First-principles data

HSE12s gives PtAlIn in P4/nmm (1:1 superlattice) a K_0 of 122 GPa.